At the HISS level, interstitial B in monoclinic HfO2 (P21/c) (net spin 0 μB at charge -1 and 1 μB at charge -2) (remark: one charge is never the lowest (negative U); the host also self-traps holes; such values missed their lab check) shows a full width at half maximum of the emission band at 0 K for hole capture at charge -2 of 0.58 eV.